RPBE on r²SCAN+rVV10 geometries gives 1T-PtS2 monolayer, free-standing, with adjacent upper-face and lower-face S vacancies at minimum separation and one Ca atom (remark: not checked against measurements; the empty opening is metastable) a through-sheet diffusion barrier from where the atom lands of 2.29 eV.
r²SCAN+rVV10 predicts that one Mn atom on free-standing pristine graphene sheet under 2% biaxial tension (remark: not checked against measurements; assumes that the spin changes freely) has a through-sheet diffusion barrier from where the atom lands of 7.65 eV.
r²SCAN+rVV10 predicts that one Cd atom on free-standing monolayer 1H-MoTe2 with one Mo vacancy (remark: not checked against measurements; a trap on the path costs more to leave; assumes that the spin changes freely) has a through-sheet diffusion barrier from where the atom lands of 0.34 eV.
HSE06-D3(BJ) on r²SCAN+rVV10 geometries gives a lone Br atom on free-standing 2D h-BN with a 6-atom ring vacancy, the pore rim of 6 atoms each carrying one H (remark: r2SCAN+rVV10 missed the one such barrier measured; the atom probably desorbs more easily than it passes; partly strain, at r2SCAN+rVV10's lattice constant) a permeation barrier across the sheet relative to the landing site of 1.56 eV.
rev-vdW-DF2 on r²SCAN+rVV10 geometries gives one Nb atom on free-standing monolayer 1T-TiS2 with one S vacancy in the upper face (remark: not checked against measurements; a trap on the path costs more to leave; assumes that the spin changes freely) a through-layer migration barrier for an atom landing on the upper face, relative to its landing site of 0.55 eV and a penetration barrier from below, relative to the landing site of 1.26 eV.
HSE06+rVV10 on r²SCAN+rVV10 geometries predicts that 1T-TiS2 monolayer, free-standing, with adjacent upper-face and lower-face S vacancies at minimum separation and one Cd atom (remark: not checked against measurements; the empty opening is metastable; assumes that the spin changes freely) has a through-sheet diffusion barrier from where the atom lands of 2.05 eV.
rev-vdW-DF2 on r²SCAN+rVV10 geometries gives Sc adatom on free-standing 1L 1H-WS2 with one top-face S atom exchanged for O (remark: not checked against measurements) a through-layer migration barrier for an atom landing on the upper face, relative to its landing site of 4.47 eV and a penetration barrier from below, relative to the landing site of 3.22 eV.
HSE06-D3(BJ) on r²SCAN+rVV10 geometries gives one H atom on free-standing graphene with a six-atom hole (one ring) whose 6 rim atoms each carry one H (remark: r2SCAN+rVV10 missed the one such barrier measured; changing places with one of the sheet's atoms may be far easier; changing places with one of the sheet's atoms is probably far easier; partly strain, at r2SCAN+rVV10's lattice constant) a permeation barrier across the sheet relative to the landing site of 2.14 eV, an energy at the permeation saddle point (free-atom limit taken as zero) of 0.18 eV, an ETS for penetration relative to ½ H2 of 2.44 eV and an energy at the highest point of the path through the sheet, relative to an adatom on the pristine sheet of 0.95 eV.
rev-vdW-DF2 predicts that Hf adatom on a free-standing 1H-NbS2 monolayer with a V_S2 column vacancy (top and bottom S of the same column missing) (remark: not checked against measurements) has a through-sheet diffusion barrier from where the atom lands of 1.66 eV.
r²SCAN+rVV10 gives one N atom on free-standing graphene with a divacancy rebuilt as three pentagons and three heptagons (remark: r2SCAN+rVV10 missed the one such barrier measured; bonds of the sheet break open; only between two bound sites, not for getting free; leaving the opening costs more) a permeation barrier across the sheet relative to the landing site of 0.16 eV.